crystal  case  functional  remark  ΔE_onset (O K-edge XAS, relative to the same atom without the defect) [eV]  defect-induced shift of the same atom's O K-edge absorption centroid [eV]
amorphous InGaO_x (In/Ga = 1/5)  O atom (of a hydroxyl; neighbours Ga at 1.95 Å (which has 4 O), Ga at 2.24 Å (5 O), In at 2.24 Å (6 O); H at 0.995 Å; 0.99 Å from the defect) at interstitial H (charge +1; as a hydroxyl; nearest metals Ga at 2.4 Å, Ga at 2.5 Å, Ga at 2.6 Å, In at 2.8 Å and Ga at 2.8 Å)  r²SCAN with a full core hole  such values missed their lab check; a learned potential made the glass  1.99  1.25
amorphous 2:3:1 indium-gallium-zinc oxide  O atom (neighbours Ga at 1.80 Å (which has 4 O), Ga at 1.85 Å (4 O), In at 2.28 Å (5 O); 3.38 Å from the defect) at an O vacancy (charge +2; the missing O was bonded to 1 In and 2 Ga; nearest metals Ga at 2.4 Å, In at 2.5 Å, Ga at 3.4 Å, In at 3.4 Å and Ga at 3.4 Å)  r²SCAN with a full core hole  such values missed their lab check; a learned potential made the glass; includes a lasting rearrangement of the glass  0.34  0.25
amorphous InZnO_x (In/Zn = 2/1)  O atom (of a hydroxyl; neighbours Zn at 1.96 Å (which has 4 O), In at 2.30 Å (6 O), In at 2.30 Å (5 O); H at 0.975 Å; 0.98 Å from the defect) at interstitial H (charge +1; as a hydroxyl; nearest metals In at 2.6 Å, Zn at 2.6 Å, In at 2.7 Å, In at 2.7 Å and In at 3.0 Å)  LAK with a full core hole on r²SCAN geometries  such values missed their lab check; a learned potential made the glass; includes a lasting rearrangement of the glass  1.97  1.28
amorphous 1:3:6 indium-gallium-zinc oxide  O atom (of a hydroxyl; neighbours Zn at 1.96 Å (which has 4 O), In at 2.03 Å (4 O); H at 0.993 Å; 0.99 Å from the defect) at interstitial H (charge +1; as a hydroxyl; nearest metals Zn at 2.5 Å, Ga at 2.7 Å, In at 2.8 Å, Zn at 3.0 Å and Zn at 3.1 Å)  LAK with a full core hole on r²SCAN geometries  such values missed their lab check; a learned potential made the glass  1.70  1.34
amorphous InZnO_x (In/Zn = 1/3)  O atom (of a hydroxyl; neighbours Zn at 1.94 Å (which has 4 O), In at 2.06 Å (6 O); H at 0.999 Å; 1.0 Å from the defect) at interstitial H (charge +1; as a hydroxyl; nearest metals Zn at 2.3 Å, Zn at 2.5 Å, In at 2.6 Å, In at 2.9 Å and Zn at 2.9 Å)  LAK with a full core hole on r²SCAN geometries  such values missed their lab check; a learned potential made the glass; includes a lasting rearrangement of the glass  1.92  1.05
amorphous 2:1:3 indium-gallium-zinc oxide  O atom (of a hydroxyl; neighbours Zn at 1.97 Å (which has 4 O), Zn at 1.97 Å (4 O), Zn at 2.10 Å (4 O); H at 0.986 Å; 0.99 Å from the defect) at interstitial H (charge +1; as a hydroxyl; nearest metals Zn at 2.4 Å, Zn at 2.5 Å, Zn at 2.6 Å, Ga at 2.9 Å and Zn at 3.2 Å)  r²SCAN with a full core hole  such values missed their lab check; a learned potential made the glass; includes a lasting rearrangement of the glass  2.14  0.77
amorphous 5:1:3 indium-gallium-zinc oxide  O atom (neighbours Zn at 1.99 Å (which has 3 O), In at 2.13 Å (5 O), In at 2.25 Å (6 O), In at 2.41 Å (5 O); 2.51 Å from the defect) at an O vacancy (charge 0; the missing O was bonded to 2 In and 2 Zn; nearest metals Zn at 1.6 Å, Zn at 1.7 Å, In at 2.0 Å, In at 2.3 Å and Ga at 3.3 Å)  LAK with a full core hole on r²SCAN geometries  such values missed their lab check; a learned potential made the glass; the structure isn't a minimum in HSE06  -0.61  -0.18
amorphous 3:1:1 indium-gallium-zinc oxide  O atom (neighbours In at 2.08 Å (which has 5 O), In at 2.20 Å (6 O), In at 2.22 Å (5 O), In at 2.34 Å (5 O); 2.47 Å from the defect) at an O vacancy (charge +2; the missing O was bonded to 3 In and 1 Zn; nearest metals In at 2.2 Å, In at 2.4 Å, Zn at 2.7 Å, In at 2.7 Å and Zn at 2.9 Å)  r²SCAN with a full core hole  such values missed their lab check; a learned potential made the glass  -0.15  0.02
amorphous Ga-Zn oxide (Ga:Zn = 5:1)  O atom (of a hydroxyl; neighbours Ga at 1.84 Å (which has 4 O), Zn at 2.08 Å (4 O); H at 0.981 Å; 0.98 Å from the defect) at interstitial H (charge +1; as a hydroxyl; nearest metals Ga at 2.4 Å, Zn at 2.5 Å, Ga at 3.0 Å, Ga at 3.1 Å and Ga at 3.2 Å)  r²SCAN with half a core hole  such values missed their lab check; a learned potential made the glass  1.75  1.02
amorphous Ga-Zn oxide (Ga:Zn = 1:5)  O atom (neighbours Ga at 1.84 Å (which has 4 O), Ga at 1.88 Å (4 O), Ga at 1.97 Å (3 O); 3.52 Å from the defect) at an O vacancy (charge 0; the missing O was bonded to 1 Ga and 3 Zn; nearest metals Ga at 1.6 Å, Zn at 1.7 Å, Zn at 2.6 Å, Zn at 2.8 Å and Ga at 3.2 Å)  r²SCAN with a full core hole  such values missed their lab check; a learned potential made the glass  -0.05  -0.01
a-InGaZnO4 (low density, 5.53 g/cc)  O atom (neighbours Ga at 1.90 Å (which has 4 O), Ga at 1.95 Å (4 O), Zn at 2.09 Å (4 O), In at 2.31 Å (4 O); 2.86 Å from the defect) at an O vacancy (charge +2; the missing O was bonded to 1 In and 2 Ga; nearest metals In at 2.1 Å, Ga at 2.6 Å, Ga at 2.6 Å, In at 3.3 Å and Zn at 3.4 Å)  r²SCAN with half a core hole  such values missed their lab check; a learned potential made the glass  -0.24  0.01
amorphous InZnO_x (In/Zn = 5/1)  O atom (neighbours Zn at 1.99 Å (which has 4 O), In at 2.11 Å (6 O), In at 2.12 Å (5 O); 3.23 Å from the defect) at an O vacancy (charge 0; the missing O was bonded to 3 In and 1 Zn; nearest metals In at 2.0 Å, In at 2.2 Å, In at 2.5 Å, Zn at 3.3 Å and In at 3.5 Å)  LAK with a full core hole on r²SCAN geometries  such values missed their lab check; a learned potential made the glass; it may ionize in a larger cell  -0.33  0.30
amorphous 5:1:6 indium-gallium-zinc oxide  O atom (of a hydroxyl; neighbours In at 2.19 Å (which has 5 O), In at 2.19 Å (6 O), In at 2.25 Å (5 O); H at 0.969 Å; 0.97 Å from the defect) at interstitial H (charge +1; as a hydroxyl; nearest metals In at 2.5 Å, In at 2.6 Å, In at 2.7 Å, Ga at 2.7 Å and Zn at 3.0 Å)  LAK with a full core hole on r²SCAN geometries  such values missed their lab check; a learned potential made the glass  2.46  0.91
amorphous InGaO_x (In/Ga = 1/2)  O atom (neighbours Ga at 1.86 Å (which has 4 O), Ga at 1.90 Å (5 O), In at 2.07 Å (5 O); 3.8 Å from the defect) at an O vacancy (charge 0; the missing O was bonded to 1 In and 2 Ga; nearest metals Ga at 1.7 Å, In at 1.8 Å, Ga at 2.4 Å, Ga at 3.4 Å and Ga at 3.4 Å)  LAK with a full core hole on r²SCAN geometries  such values missed their lab check; a learned potential made the glass; it may ionize in a larger cell  0.34  -0.19
amorphous Ga-Zn oxide (Ga:Zn = 1:2)  O atom (neighbours Ga at 1.83 Å (which has 4 O), Ga at 1.84 Å (4 O), Zn at 2.13 Å (4 O); 3.5 Å from the defect) at an O vacancy (charge +2; the missing O was bonded to 1 Ga and 2 Zn; nearest metals Ga at 1.9 Å, Zn at 2.6 Å, Zn at 3.0 Å, Ga at 3.0 Å and Zn at 3.6 Å)  r²SCAN with half a core hole  such values missed their lab check; a learned potential made the glass  -0.64  -0.04